Calculated properties

Y12TlSn3 (space group P4/mmm); HSE06; density of states within about 0.4 eV of the Fermi level: 1.116 states/eV per atom
orthorhombic Al<sub>8</sub>NbNi<sub>2</sub> (space group No. 71), biaxial ε<sub>∥</sub> = +4.5%, (100) plane; HSE06; density of states within about 0.4 eV of the Fermi level: 0.231 states/eV per atom; energy relative to the unstrained cell: 34.03 meV/atom; mean in-plane stress, positive in tension: 7.666 GPa